c-boron nitride, pair made of a Mg dopant on a B site and a Mg dopant on a B site, q = 0, S = 1, near-C2v point group; r2SCAN on HSE06 geometries (remark: probably depends on the cell's size); net spin on all the B atoms -0.06 electrons; net spin on all the Mg atoms 0.05 electrons; net spin on all the N atoms 2.01 electrons